DFT results

RPBE//r2SCAN+rVV10 gives the reaction Al* + 3 F* + 2 Hacac(g) → Al vacancy + AlF(acac)2(g) + 2 HF(g) at a top Al atom (originally bonded to 2 O and 2 F) on amorphous Al2O3 with 7.2 F per nm² (1.11 nm² cell) (remark: r2SCAN+rVV10 missed its lab check on which materials etch; one patch of a glass that a learned potential made; the surface is metastable, as it has a lower form) a ΔE_rxn per atom removed (overall reaction) of 1.24 eV.
r2SCAN+rVV10 gives the reaction Zr* + 4 F* + 3 C2H6(g) → Zr vacancy + ZrF(C2H5)3(g) + 3 HF(g) at a top Zr atom (originally bonded to 6 F) on β-ZrF4(100) (1.54 nm² cell) (remark: this method missed its lab check on which materials etch) a ΔE_rxn per atom removed (overall reaction) of 11.05 eV.
r2SCAN+rVV10 gives the reaction Al* + 3 F* + PMe3(g) → Al vacancy + AlF3(PMe3)(g) at a top Al atom (originally bonded to 5 F) on glassy AlF₃ (surface unit cell of 1.39 nm²) (remark: not checked against measurements; one site of one small amorphous model) a ΔE_rxn per atom removed (overall reaction) of 2.71 eV.